DFT results

Within HSE06 on r2SCAN geometries, an In atom (bonded to 5 O at 2.09 to 2.13 Å) in InGaZnO4 in a low-density amorphous state at 4.75 g/cm³ (melt-quench model no. 3, without defects) (remark: such values missed their lab check, which had only other elements; a learned potential made the glass) is found to have a quadrupole coupling C_Q of ¹¹⁵In of 188 MHz.
Within ωB97M-V//ωB97X-D3(BJ), the gas-phase dissociative ionization e⁻ + Si(nBu)Cl3 → SiCl3⁺ + nBu + 2 e⁻ (remark: not checked against measurements) is found to have a thermochemical threshold energy at 0 K of 11.73 eV.
monoclinic AuAl (P21/m) was studied in RPBE (remark: not checked against measurements), where its ballistic conductance per area (across the (001) plane) equals 0.648 ×10¹⁵ S/m², its ballistic conductance per area (across the (100) plane) equals 0.418 ×10¹⁵ S/m², its ballistic conductance per area (across the (010) plane) equals 0.487 ×10¹⁵ S/m², its ballistic conductance per area (across the (110) plane) equals 0.499 ×10¹⁵ S/m², its ballistic conductance per area (across the (101) plane) equals 0.570 ×10¹⁵ S/m² and its ballistic conductance per area (across the (011) plane) equals 0.552 ×10¹⁵ S/m².
the gas-phase reaction YCp2Me → YCp2 + Me was studied in PBE0-D3(BJ) (remark: not checked against measurements), where its bond dissociation enthalpy at 298 K equals 278.1 kJ/mol and its reaction entropy at 298 K and 1 bar equals 142 J/(mol K).
The B–P complex (B_Si–P_Si) in α-quartz silicon dioxide (lowest-energy configuration for each charge state) was studied in HSEsol (remark: its two charges lie on unlike sites or axes; not checked against measurements), where its transition level above valence band (+1/0) equals 0.78 eV, its pressure coefficient of the transition level's height above the valence band (+1/0) equals 70 meV/GPa and its pressure coefficient of the transition level's depth below the conduction band (+1/0) equals 34 meV/GPa.
A C atom (bonded to 3 C and Ru; C-C 1.41 to 1.50 Å, C-Ru 2.20 Å; one of 2 alike) of intact adsorbed (2,4-dimethylpentadienyl)(ethylcyclopentadienyl)ruthenium on pristine molybdenum (110) substrate (coverage = 0.89/nm2) was studied in PBEsol ΔSCF on r2SCAN+rVV10 geometries (remark: not checked against measurements; partly dissociated, with a bond stretched by over 18%), where its core-level C 1s binding-energy shift (relative to C bonded to 3 C and Ru in gaseous Ru(EtCp)(dmpd), 1.43, 1.43, 1.51 and 2.15 Å from its heavy neighbours, after adding the adsorbate-free surface's work function) equals -0.63 eV.
Within harmonic transition-state theory on r2SCAN+rVV10//rev-vdW-DF2, the step c-[CH2CH2CHCHCH](ad) → CpH(ad) + H(ad) on the (0001) facet of Co (remark: the same calculation in rev-vdW-DF2 missed its lab check on barriers) is found to have a log10 of the forward rate constant in s⁻¹ (200 °C) of 11.9, a log10 of the forward rate constant in s⁻¹ (300 °C) of 12.1, a log10 of the forward rate constant in s⁻¹ (400 °C) of 12.3 and a log10 of the backward rate constant in s⁻¹ (300 °C, per site at unit coverages) of 7.4.
Within harmonic transition-state theory on rev-vdW-DF2, CCC* → C2* + C* on Co/Si-terminated CoSi(100) (remark: this method missed its lab check on barriers) is found to have a log10 of the forward rate constant in s⁻¹ (200 °C) of -0.1, a log10 of the forward rate constant in s⁻¹ (300 °C) of 2.2 and a log10 of the forward rate constant in s⁻¹ (400 °C) of 3.8.
Within r2SCAN-D4//PBE0-D3(BJ), the gas-phase reaction GaH3(NHMe2) → GaH3 + HNMe2 (remark: this method missed its lab check) is found to have a bond dissociation enthalpy at 298 K of 109.3 kJ/mol.
V single atom on defective free-standing 1H-MoS2 monolayer with one missing Mo atom was studied in rev-vdW-DF2 on r2SCAN+rVV10 geometries (remark: the same calculation in r2SCAN+rVV10 missed its lab check), where its binding energy (at its deepest site, against the free atom, positive if bound) equals 12.44 eV, its energy relative to the free atom (at the transition state for passing through) equals -6.40 eV, its energy relative to an adatom on the pristine sheet (at its deepest site) equals -9.78 eV and its energy relative to an adatom on the pristine sheet (at the transition state for passing through) equals -3.75 eV.
Within HSE06 (partly with r2SCAN force constants) + T-matrix, N-site B (B_N) in β-silicon nitride (P63/m) (neutral defect at the N site (Wyckoff 2c, threefold axis), with B relaxing away from the lattice site) (remark: not checked against measurements; this method makes the pure crystal's conductivity far too high) is found to have a resonant phonon-scattering frequency of 5.4 THz.
Within r2SCAN ΔSCF on r2SCAN+rVV10 geometries, a C atom (in C6H5S; bonded to 2 C and S, and to W of the surface) of reacted PhSH (split into C6H5S (on W) and H (on W)) on pristine tungsten (110) substrate (coverage = 0.88/nm2) (remark: its lab check passed, but had no case like this; other products may be lower) is found to have a core-level C 1s binding energy (from the Fermi level, calibrated to one measured line) of 284.37 eV.
Within B2GP-PLYP-D3(BJ)//ωB97X-D3(BJ), the AlH2(NH3) + H⁺ + 2e⁻ channel in the electron ionization of gas-phase AlH3(NH3) (remark: not checked against measurements) is found to have a thermochemical threshold energy at 0 K of 17.25 eV.
Within r2SCAN+rVV10, Zr-doped wurtzite AlN with Zr on 12.5% of cation sites and charge-compensating vacancies on 4.17% of cation sites (zero pressure, one Al40Zr6N48 SQS) is found to have an effective coordination number of Al of 4.0, a mean bond length of Al of 1.896 Å, an effective coordination number of Zr of 4.1, a mean bond length of Zr of 2.071 Å, an effective coordination number of N of 3.7 and a mean bond length of N of 1.909 Å.
initially clean m-HfO2(001) after O → 2 F exchange at 0.9 O/nm² (rearranged structure) (1.05 nm² surface cell) was studied in r2SCAN+rVV10 (remark: a rebuilt layer, which a real surface needn't reach; from a provisional projection), where its mean ICOHP of the intact back bonds to O before the modification (surface Hf bonded to 1 F of the added atoms) equals -4.98 eV and its mean ICOHP of the intact back bonds to O after the modification (surface Hf bonded to 1 F of the added atoms) equals -5.00 eV.
Ga on Si's site in diamond cubic Si (Fd-3m) (charge -1, no free-carrier scattering, 1e20 defects/cm³) was studied in r2SCAN + T-matrix and Boltzmann transport (remark: this method missed its lab check on dopants that give free carriers), where its mean phonon-defect scattering rate from the force-constant change alone (1 THz) equals 0.0069 ns⁻¹, its mean phonon-defect scattering rate from the force-constant change alone (1.5 THz) equals 0.035 ns⁻¹, its mean phonon-defect scattering rate from the force-constant change alone (2 THz) equals 0.12 ns⁻¹, its mean phonon-defect scattering rate from the force-constant change alone (3 THz) equals 1.3 ns⁻¹, its mean phonon-defect scattering rate from the force-constant change alone (4 THz) equals 19 ns⁻¹ and its mean phonon-defect scattering rate from the force-constant change alone (6 THz) equals 21 ns⁻¹.
Within B2GP-PLYP-D3(BJ)//ωB97X-D3(BJ), the dissociation of an isolated BOF molecule into BF and O⁻ upon capture of a free electron (remark: not checked against measurements) is found to have a thermochemical threshold energy at 0 K of 6.08 eV.
Within r2SCAN+rVV10, one Rh atom on a substrate-free GaS single layer with an isolated S vacancy in the uppermost S plane (remark: this method missed its lab check) is found to have a binding energy (at its deepest site, against the free atom, positive if bound) of 6.50 eV, an energy relative to the free atom (at the transition state for passing through) of -2.37 eV, an energy relative to bulk Rh (at its deepest site) of -0.71 eV, an energy relative to bulk Rh (at the transition state for passing through) of 3.41 eV, an energy relative to an adatom on the pristine sheet (at its deepest site) of -4.13 eV and an energy relative to an adatom on the pristine sheet (at the transition state for passing through) of 0.00 eV.
Within PBE0-D3(BJ), gaseous Fe(nacnac)3 (nacnac: N,N'-dimethyl-2,4-pentanediiminato) (remark: a ground state's spin is unsure) is found to have a dipole moment of 0.46 D, a HOMO energy of -4.66 eV, a computed HOMO-LUMO gap of 3.75 eV, a zero-point energy of 1544.6 kJ/mol, a standard entropy at 298 K of 795 J/(mol K) and a harmonic wavenumber of the strongest infrared band of 1635 cm-1.
gaseous ZrCl3(OtBu)⁻ (doublet, anion of: (tert-butoxo)trichlorozirconium) was studied in ωB97X-D3(BJ), where its Hirshfeld charge on the Zr atom equals 0.40 e, its Hirshfeld charge on each Cl atom equals -0.36 e, its Hirshfeld charge on the tert-butoxo ligand equals -0.31 e, its Hirshfeld spin population on the Zr atom equals 0.84, its Hirshfeld spin population on each Cl atom equals 0.04 and its Hirshfeld spin population on the tert-butoxo ligand equals 0.04.
Within r2SCAN+rVV10, the etch step *ReCl3 + *Cl → ReCl4(g) (the Re is an adatom, and takes Cl from the terrace) on Cl-covered Re(0001) (5.7 Cl atoms per nm² on the terrace) (1.05 nm² surface cell) is found to have a zero-point correction to the activation barrier of -0.01 eV.
A random distribution of interstitial carbon in cubic ruthenium aluminide (Pm-3m) (6.1 defects per 100 lattice sites) was studied in DFT (PBEsol), where its root-mean-square displacement of the atoms from their lattice sites equals 0.18 Å, its largest principal strain against the perfect crystal at equal volume (in any cell, uncertain by up to 2 points) equals 1.1 %, its mean number of Al neighbors of an interstitial equals 2 and its mean number of Ru neighbors of an interstitial equals 4.
The removal of one surface atom as Cu(g) on clean Cu(111) surface after uptake of 1.5 H atoms/nm² (0.66 nm² surface cell) was studied in RPBE//r2SCAN+rVV10 (remark: not checked against measurements; an upper bound), where its removal energy (at the easiest site found, with any ligands taken from the surface) equals 3.65 eV.
the reaction HF* → F* + H* on Ni-terminated δ-Ni2Si(100) (axes b < a < c) was studied in RPBE//rev-vdW-DF2 (remark: not checked against measurements), where its reaction energy (each species adsorbed separately) equals -0.70 eV.
Within DFT (PBEsol), YAlO3 with the perovskite structure (stress-free Pnma crystal, a ≤ b ≤ c along the pseudocubic cell edges) (remark: the same calculation in PBEsol on the r2SCAN+rVV10 structure missed its lab check) is found to have an optical permittivity along a of 4.08, an optical permittivity along b of 4.20 and an optical permittivity along c of 4.20.
Within PBE0-D3(BJ)//ωB97X-D3(BJ), the gas-phase ion-pair formation e⁻ + MoCpCl(CO)2 → MoCpCl(CO)⁻ + CO⁺ + e⁻ (remark: not checked against measurements; a ground state's spin is unsure) is found to have a thermochemical threshold energy at 0 K of 14.12 eV.
Within ωB97M-V//ωB97X-D3(BJ), the gas-phase abstraction reaction of WF6 with SiCl3 to give WF5 and SiCl3F (remark: this method missed its lab check on activation energies; strong spin-orbit coupling is left out) is found to have an activation enthalpy at 298 K (from separated reactants, doublet path) of 11.9 kJ/mol.
An ordered monolayer of the amine C4H11N (R-NH2 → RNH2*, R = butyl) on pristine (-111) facet of monoclinic-phase ZrO2 (grafting density 2.25 molecules/nm², 1 per simulation cell) was studied in rev-vdW-DF2 (remark: this kind of calculation missed its lab check; such tilts were far too large), where its tilt of the tails from the surface normal equals 74 degrees.
a pair of neutral Zn and Te atoms in vacuum (lowest electronic state found, head-on collision, vs. center-of-mass energy) was studied in scalar-relativistic ωB97M-V (remark: not checked against measurements), where its distance of closest approach (at 1000 eV) equals 0.640 Å and its distance of closest approach (at 3000 eV) equals 0.4589 Å.
N occupying the oxygen site in amorphous 1:4:1 In-Ga-Zn oxide (3-fold O site, pre-defect distances 1.87/2.10 Å to Ga and 2.18 Å to In) was studied in HISS (remark: a learned potential made the glass; not checked against measurements, and a related check on crystals missed; one site in one model), where its transition level below conduction band (+1/-1) equals 1.25 eV and its transition level above valence band (+1/-1) equals 2.56 eV.
Solute Mo atoms in cubic niobium metal (Im-3m) was studied in r2SCAN meta-GGA (remark: this method missed its lab check on differences between solutes), where its equilibrium activation energy of diffusion by vacancies, from its most stable site equals 3.95 eV.
the aqueous equilibrium [WO(O2)2(OH)(H2O)]⁻ + H2O2 ⇌ [WO(HO2)(O2)2(H2O)]⁻ + H2O (ligand, in any protonation state: peroxide) was studied in DLPNO-CCSD(T)/CBS//B3LYP-D4 plus ωB97M-V/SMD solvation with no outer waters (remark: not checked against measurements, and ωB97M-V/SMD's mean absolute error on binding constants is 8.1 log units; a structure keeps a stray imaginary mode), where its log10 of the equilibrium constant at 25 °C equals -0.9.